Within MACE-MPA-0 (machine-learned potential), Sr6In2O (space group Fm-3m) (-0.5% uniaxial strain along [111]) is found to have a mean atomic volume of 34 Å³/atom. intermetallic NiAu2 (space group Cmmm) was studied in PBEsol, where its mean atomic volume equals 15 Å³/atom. Within r2SCAN, TaSb2BiO10 (space group Cm) (under 8 GPa) is found to have a mean atomic volume of 13 Å³/atom. Within PBEsol, Pb7SnS6Se2 (space group P2/m) (+1.5% biaxial strain in the (100) plane) is found to have a mean atomic volume of 27 Å³/atom. Within PBEsol, AuAgCl5 (gold silver chloride) (space group C2/m) (remark: doubtful: the cells may differ in a second way, such as a distortion that only some of them made, so their differences needn't come from the stated change) is found to have a mean atomic volume of 28 Å³/atom. Within MACE-MPA-0 (machine-learned potential), BaCaMnO4 (barium calcium manganese oxide) (space group I4mm) (uniaxially strained by +1.5% along [001]) is found to have a mean atomic volume of 14 Å³/atom. Within AM05, Ag3In2 (space group P-3m1) is found to have a mean atomic volume of 20 Å³/atom. Ruddlesden–Popper V2Sr3O7 (space group I4/mmm) (under 4.5 GPa) was studied in PBEsol (remark: doubtful), where its mean atomic volume equals 12 Å³/atom. InScAl2N4 (indium scandium aluminum nitride) (space group I-4m2) was studied in MACE-MPA-0 (machine-learned potential), where its mean atomic volume equals 10 Å³/atom. GaAl5P5As (space group Pmm2) was studied in r2SCAN, where its mean atomic volume equals 21 Å³/atom. Within r2SCAN, Al2B5N4As3 (space group Imm2) is found to have a mean atomic volume of 12 Å³/atom. Pd3S (palladium sulfide) (space group Cmcm) was studied in PBEsol, where its mean atomic volume equals 15 Å³/atom.